[HSE06-D3(BJ)//r2SCAN+rVV10] Si(110) surface with each topmost Si atom capped by one hydrogen atom, reaction MoOCl4 → MoOCl3* + Cl* (opening one of the surface's Si-Si bonds), lateral cell area: 1.25 nm² (remark: r2SCAN+rVV10 missed its lab check on barriers; a higher saddle may lie on the way; a spin crossing wasn't calculated; an approximate top, which may be no true saddle; an electron probably moves on adsorption; its electronic state is in doubt): transition-state energy relative to the adsorbed state = 1.47 eV